Q: What does r2SCAN on HSE06 geometries give for interstitial Ta in monoclinic hafnium dioxide (charge -2, spin 1/2, about C1 symmetry, nucleus: Ta with 5 O at 2.12 to 2.22 Å and 3 Hf at 2.56 to 2.84 Å, part of the defect and with the most spin) (remark: transition-metal guests' couplings missed their lab check; this charge is never the stable one; the orbital term is left out, and may be large; the isotropic part lacks core polarization; in a test radical the isotropic part was over 25% off the all-electron value)?
A: The dipolar hyperfine coupling constant of ¹⁸¹Ta (T in A∥ = a_iso + 2T) is 34.3 MHz.